## rhombohedral ordered Ga0.2Sc0.8N in No. 166
r²SCAN+rVV10 results
calculated band gap: 0.73 eV